Simulation summary

| Formula | System | Functional | Remark | Bader charge of Rh (ground state) [e] | Bader charge of Rh (with the core hole, counting its charge) [e] |
|---|---|---|---|---|---|
| bare Rh(111) | surface Rh atom (bonded to 9 Rh, and to Si of the adsorbate; level with the adsorbate-free surface's top heavy atom; one of 2 alike) beside reacted SiMe3Cl (split into C2H6Si (on Rh), CH3 (on Rh) and Cl (on Rh)), coverage 1.01 per nm² | r²SCAN on r²SCAN+rVV10 geometries | other products may be lower | -0.01 | -0.12 |